thermal ALD of RuAl on Al/Ru-terminated RuAl(110) from Ru(C6H6)(chd), then Al(CH3)3, doses: 10 Pa for 2 s then 100 Pa for 10 s, with 5 s purges, chd: 1,3-cyclohexadiene by a mean-field microkinetic model on optB88-vdW//rev-vdW-DF2 (worse than guessing on published processes) (remark: this model missed its lab check; the model has no sink for the precursor's carbon, so any that stays limits growth; no growth of RuAl, with solid C favoured; that may be false, as this functional puts deposition too far uphill) => net Al growth per cycle at 100 °C 0.00 atoms/nm², net Ru growth per cycle at 100 °C 0.00 atoms/nm², net Al growth per cycle at 200 °C 0.00 atoms/nm², net Ru growth per cycle at 200 °C 0.00 atoms/nm², net Al growth per cycle at 300 °C 0.00 atoms/nm², net Ru growth per cycle at 300 °C 0.00 atoms/nm²
thermal ALD of CuAl on Al/Cu-terminated η2-CuAl(001) (axes b < c < a) from Cu(acac)2, then Al(CH3)3, doses: 10 Pa for 2 s then 100 Pa for 10 s, with 5 s purges, acac: acetylacetonate by a mean-field microkinetic model on RPBE//rev-vdW-DF2 (worse than guessing on published processes) (remark: this model missed its lab check; growth from the precursor alone may be false; the precursor already loosens a ligand as it lands; the model has no sink for the precursor's carbon, so any that stays limits growth; saturation is unsure, as dense layers rebuild the surface; no growth of CuAl, with solid C favoured; that may be false, as this functional puts deposition too far uphill; the co-reactant alone keeps depositing its own metal; not yet steady) => net Al growth per cycle at 300 °C 0.28 atoms/nm², net Cu growth per cycle at 300 °C 0.00 atoms/nm², net Al growth per cycle at 400 °C 0.031 atoms/nm², net Cu growth per cycle at 400 °C 0.00 atoms/nm²